* S diffusion along the (101̄1)[12̄10] symmetric tilt grain boundary in hcp Ru: DFT-PBEsol (remark: the same calculation in r2SCAN missed its lab check) migration barrier of the S_Ru–V_Ru complex in the [12̄10] direction 2.13 eV, migration barrier of the S_Ru–V_Ru complex in the [101̄2̄] direction 2.77 eV, S interstitial/interstitialcy migration energy, [12̄10] direction 1.18 eV, S interstitial/interstitialcy migration energy, [101̄2̄] direction 2.74 eV